First-principles data

[r2SCAN meta-GGA] spinel CdAl2S4 (Fd-3m): formation enthalpy = -1.14 eV atom⁻¹
[r2SCAN meta-GGA] Sc3Al (P6_3/mmc, #194): formation enthalpy = -0.29 eV atom⁻¹
[r2SCAN meta-GGA] ordered Hf0.2Zr0.8N (I4/m, #87): formation enthalpy = -1.94 eV atom⁻¹
[r²SCAN+rVV10] Ba2HfO4 (I4/mmm, #139): formation enthalpy = -3.49 eV atom⁻¹
[r2SCAN meta-GGA] LaMnFeSi2 (P4/nmm, #129): formation enthalpy = -0.56 eV atom⁻¹
[r2SCAN meta-GGA] Li7TaO6 (P1, #1): formation enthalpy = -2.40 eV atom⁻¹
[r2SCAN meta-GGA] Nd3GdAl4O12 (Pm, #6): formation enthalpy = -3.57 eV atom⁻¹
[r2SCAN meta-GGA] V5Ge3C (P63/mcm): formation enthalpy = -0.47 eV atom⁻¹
[r²SCAN+rVV10] YWN2 (P-1, #2): formation enthalpy = -1.14 eV atom⁻¹
[HSE06 hybrid DFT] LaNb3O9 (C2/m, #12): formation enthalpy = -2.97 eV atom⁻¹
[r²SCANh] Cu2MgSnSe4 (I-4): formation enthalpy = -0.66 eV atom⁻¹
[r2SCAN meta-GGA] Rh2FeSn (I4/mmm): formation enthalpy = -0.38 eV atom⁻¹
[r2SCAN meta-GGA] tetragonal pentamolybdenum trisilicide: formation enthalpy = -0.40 eV atom⁻¹; vs observed: formation enthalpy -67 kcal/mol (tetragonal T1, 298 K)
[r2SCAN meta-GGA] Zr5In2C3 (R-3m): formation enthalpy = -0.88 eV atom⁻¹
[r2SCAN meta-GGA] orthorhombic MnNiGe (Pnma, #62): formation enthalpy = -0.32 eV atom⁻¹
[rev-vdW-DF2] Ba2RhPd (P6_3/mmc, #194): formation enthalpy = -0.33 eV atom⁻¹
[r2SCAN meta-GGA] Pr3GaSe2 (Immm, #71): formation enthalpy = -1.68 eV atom⁻¹
[r²SCAN+U] Zn3Mo2O9 (P2_1/m, #11): formation enthalpy = -1.86 eV atom⁻¹
[r2SCAN meta-GGA] LaScPt2Ge2 (P-3m1, #164): formation enthalpy = -1.20 eV atom⁻¹
[r2SCAN meta-GGA] LaIr2Zn2 (I4/mmm, #139): formation enthalpy = -0.54 eV atom⁻¹
[r²SCAN+U] ZnFeF4 (Cmmm, #65): formation enthalpy = -2.56 eV atom⁻¹
[r²SCAN+rVV10] InSbS (C2/m, #12): formation enthalpy = -0.43 eV atom⁻¹
[r2SCAN meta-GGA] ilmenite-type CuVO3 (R-3): formation enthalpy = -1.92 eV atom⁻¹
[r2SCAN meta-GGA] YIrAl (P-62m, #189): formation enthalpy = -0.97 eV atom⁻¹